r2SCAN run on Ni3Pd2Sb6 (P-3m1) finished: calculated density = 8.69 g/cm^3, cohesive energy of the solid = 3.68 eV/atom, DOS(E_F) = 0.418 per eV per atom
PET-MAD corrected by r²SCAN+rVV10, by classical dynamics run on monoclinic KCu₃Te₂ (#12), element: Cu, temperature: 600, vacancies: 0 (remark: an upper limit) finished: base-10 logarithm of the tracer self-diffusion coefficient of copper at 600 K with no defects introduced (value or upper bound) = -7.65 log₁₀ of cm²/s, log₁₀ Cu-ion conductivity (or upper bound) of the defect-free crystal at 600 K from MD with a DFT-corrected potential = -2.65 S/cm
PBE run on (112)-oriented tetragonal Sr₅Ge₃ surface (#140) finished: work function φ = 2.25 eV
the study of a defect (r²SCAN, against HSE06's band edges) run on Al5As4P (Cmc21), Be on Al's site finished: defect formation energy (DFE) with E_F at the center of the band gap, under defect-favoring growth conditions = -0.05 eV
VASP (PBEsol with hybrid band edges) run on crystal of MoS₂ grown at anion share 1 and a temperature of 1100 °C, with tantalum doping of 10^19.42 per cm³ finished: log₁₀ of the hole density in cm⁻³ = 18.12, acceptor depth = 0.190 eV, log₁₀ solid solubility (cm⁻³) = 20.47, supersaturation of the dopant = -0.571 eV
RPBE against the same mixture run on IrB3S3 (Cm), compare: mixture finished: RPBE reaction energy for formation from the competing phases = 138 meV atom⁻¹
r2SCAN run on Fe2P-type Pt₂Ge (#189) finished: theoretical band gap = 0.00 eV
r2SCAN run on (110)-oriented tetragonal germanium arsenide surface finished: surface energy = 0.45 J m-2
r2SCAN run on LaScO3 (Imma) finished: calculated density = 5.79 g/cm^3, decomposition energy (negative if stable) = 16 meV atom⁻¹, cohesive energy of the solid = 7.11 eV/atom; vs measured: LaScO3 (perovskite, Pnma): density 5.786 g/cm³ (from unit-cell volume)
r2SCAN run on orthorhombic SrNiGa₂ (#63) finished: calculated density = 5.91 g/cm^3, cohesive energy of the solid = 3.52 eV/atom, DOS(E_F) = 0.48 per eV per atom
HSE06, with the vacuum from r²SCAN+rVV10 run on (010)-oriented triclinic Rb₂K₂In₂O₃ surface (#2) finished: HSE06 ionisation potential (IP) = 1.91 eV, EA (HSE06) = 0.57 eV
r²SCAN+rVV10 run on trigonal Ca₃Mg₅Cu₂P₆ (#156) finished: magnetic moment = 0.00 μB per atom
r2SCAN run on SmPtGe (Pnma), (100) surface finished: surface energy = 1.43 J m-2
r²SCAN+rVV10 run on Zn2NBr (Pna21), (100) surface finished: surface energy = 0.85 J m-2
r²SCAN+rVV10 run on tetragonal ZrSiTe (zirconium silicon telluride) (#139) finished: magnetic moment = 0.00 μB per atom
VASP (PBEsol with hybrid band edges) run on GaAs, doped with 10^18.33 cm⁻³ Mg, grown at 800 °C with anion share 0.7 finished: log₁₀ of the hole density in cm⁻³ = 18.33, log₁₀(compensating charge density/cm⁻³) = 15.73, supersaturation of the dopant = -0.179 eV
r2SCAN run on hexagonal Mg₂In (#189) finished: calculated density = 4.00 g/cm^3, decomposition energy (negative if stable) = -7 meV atom⁻¹, cohesive energy of the solid = 2.07 eV/atom, DOS(E_F) = 0.32 per eV per atom
r2SCAN run on orthorhombic BaNiGa₂ (#63) finished: calculated density = 6.35 g/cm^3, decomposition energy (negative if stable) = 17 meV atom⁻¹, cohesive energy of the solid = 3.56 eV/atom, DOS(E_F) = 0.56 per eV per atom
PBE run on (111)-oriented cubic Ba₃InN surface (#221) finished: surface energy = 0.19 J m-2
Our DFT code (PBEsol) run on SiC: 4H-SiC with 2 N and 1 O added, and 1 C and 1 Si removed, in charge state −1, structure c67335 finished: energy relative to the initial configuration = -3.12 eV
r2SCAN run on β-cristobalite-like carbon dioxide finished: theoretical band gap = 8.59 eV
VASP (PBEsol with hybrid band edges) run on CuBr co-doped with 10^15.1 cm⁻³ Li and 10^15 cm⁻³ Cd and grown at 350 °C with an anion share of 0.75 (remark: a lower limit) finished: log₁₀ solid solubility (cm⁻³) = 21.50
r2SCAN run on orthorhombic LiBaPt (#62) finished: atomic volume = 25.0 Å³ per atom
Our DFT code (r²SCAN) run on Si_(1−x)Ge_x (x = 6%) doped with 10^18.6 cm⁻³ B and grown at 900 °C finished: log₁₀ of the hole density in cm⁻³ = 18.60, acceptor depth = 0.0262 eV, supersaturation of the dopant = -0.284 eV